| Compound | Symmetry | System | Method | Remark | Result |
|---|---|---|---|---|---|
| tetragonal Pd2HfGe2 | I4/mmm, no. 139 | - | DFT (r2SCAN) | - | volume per atom 16.8 Å³/atom |
| tetragonal Ta4NiAl | I422, no. 97 | - | DFT-PBEsol | - | wavenumber of the lowest-lying optical phonon at the Brillouin zone centre (negative if imaginary) 64.87 cm⁻¹ |
| monoclinic Y2C3N6 | C2/m, no. 12 | -4.5% biaxial strain in the (001) plane, other dimensions held | HISS | - | calculated energy gap 3.97 eV |
| rhombohedral FeIr4 | R-3m, no. 166 | - | PBEsol+SOC | - | DOS near EF (about ±0.2 eV) 1.017 states/eV per atom; largest on-site spin moment 2.504 Bohr magnetons; largest single-atom μ_orb (magnitude) 0.102 Bohr magnetons |
| hexagonal HfPdGa | P-6m2, no. 187 | - | DFT-PBEsol | - | elastic tensor component C33 155.9 GPa; elastic tensor component C44 57.11 GPa; Γ-point frequency of the computational cell's topmost phonon branch 238.3 cm⁻¹; Poisson's ratio (Voigt–Reuss–Hill average) 0.323; aggregate compressional wave velocity VP 4.383 km s⁻¹; speed of sound (shear waves, polycrystal) 2.241 km s⁻¹ |
| orthorhombic B2NP | Pmn2_1, no. 31 | - | DFT-PBEsol | without LO-TO splitting | highest Γ-point phonon frequency 996 cm⁻¹ |
| tetragonal Ca2AgIn | P4/mmm, no. 123 | - | DFT (r2SCAN) | - | formation energy -0.42 eV atom⁻¹ |
| monoclinic Ba2N2H | C2/c, no. 15 | - | DFT-PBEsol | - | DOS near EF (about ±0.2 eV) 0.411 states/eV per atom; shear modulus (VRH average) 16.93 GPa; Young's modulus E in the Hill approximation 43.56 GPa; Poisson's ratio (Voigt–Reuss–Hill average) 0.287; aggregate compressional wave velocity VP 3.337 km s⁻¹; speed of sound (shear waves, polycrystal) 1.825 km s⁻¹ |